First-principles data

DFT-LDA gives Ga₃PAs₂ [P3m1] (pressurized to 4 GPa) a directionally averaged hole effective mass (harmonic mean) of 0.140 m_0.